First-principles data

Ta replacing Al (Ta_Al) in aluminum nitride (AlN) (neutral charge state, spin magnetic moment 2 μB) was studied in DFT-r2SCAN, where its off-center displacement of Ta equals 0.30 Å.